First-principles data

At the r2SCAN+rVV10 level, the etch step *MoF5 + *F → MoF6(g) (the Mo is an adatom, and takes F from the terrace) on Mo(110) whose terrace holds 8.0 F atoms per nm² (1.12 nm² slab cell) (remark: the saddle may be that of another motion) shows a Mo-F distance at the transition state (a bond that the reaction forms) of 2.34 Å, a Mo-F distance at the transition state (a bond that the reaction breaks) of 3.56 Å and a lower bound on the transition state's imaginary frequency of 52 cm-1.